Calculated properties

We ran r²SCAN+rVV10 on Ba2ZnCl6 (P21/c) and found that its VB1–VB2 splitting is 0.00 eV.